(110) Al3Cu2CoZrHf2 surface (Amm2), 7.5 Å film by HSE06 → computed band-gap energy 0.0 eV
(100) Ga2MgGeN4 surface (I-42m), 6.9 Å film by HSE12 → ionization energy 6.7 eV
Ni5V4 (I4/mmm), Cu_{Ni} (next to 8 Ni and 4 V), 1 in 15 by r2SCAN → lattice parameter along the a axis 7.957 Å, cell parameter along the c axis 3.290 Å, mean dopant–neighbour distance over the 12 closest atoms 2.525 Å, atomic volume change ΔΩ/Ω_0 0.411 %
Ga3AlIn2P4As2 (C2) by r2SCAN+SOC → mean atomic volume 23 A^3/atom
InBiO3 (Pnma) by HSE06 → E_f -1.4 eV per atom
Al3PtIr2 (P4/mmm) by PBEsol → bulk modulus B_0 228 GPa
(110) CdAs2 surface (Pna21), 9.9 Å film by LDA → electron affinity (EA) 3.8 eV
(10-10) In3Pd2PtY3 surface (P-62m), 13.1 Å film by r2SCAN → surface energy per unit area 1.3 J/m^2
CuAl2-type Sn2Fe by r2SCAN (remark: not the ground state) → electronic DOS in a window of about ±0.4 eV centered on the Fermi energy 0.514 states/eV per atom, spin polarization near the Fermi level -19.62 %, maximum spin magnetic moment on a single atom 2.471 μ_B [measured: ordered moment 1.64 μB (C16 (CuAl2 type), for Fe, 5 K)]
V2KBr3Cl3 (Cm) by LDA → computed band-gap energy 0.0 eV
LaH2I (P-3m1) by PBEsol+D3 → hole conductivity effective mass (directional harmonic mean) 0.851 m_e
(100) CaRbCsCl4 surface (I4mm), 13.3 Å film by r2SCAN → avg. NN distance r_NN 2.879 Å, distance between the top and bottom atomic planes of the slab 11.17 Å, minimum distance between any two atoms 2.655 Å
(100) FeCuSb surface (P4/nmm), 9.6 Å film by r2SCAN+rVV10 → electronic DOS in a window of about ±0.2 eV centered on the Fermi energy 0.365 states/eV per atom, spin polarization near the Fermi level -21.88 %, maximum spin magnetic moment on a single atom 3.030 μ_B
AlSrSi2 (P-3m1) by r2SCAN → electronic DOS in a window of about ±0.4 eV centered on the Fermi energy 0.170 states/eV per atom
SrScCuSeTe2 (Cmcm), (110) surface, 7.9 Å film by HSE06 → surface energy per unit area 0.5 J/m^2
CoCl3 (C2/m), two-dimensional crystal, 1 layer by r2SCAN+rVV10 → avg. NN distance r_NN 2.239 Å, z_max − z_min of the atomic positions 2.531 Å, lattice parameter along the a axis 5.723 Å